Computed values

Ni2Zn2Nb2O9 in No. 165; PBE+U; volume: 11.3 Å³/atom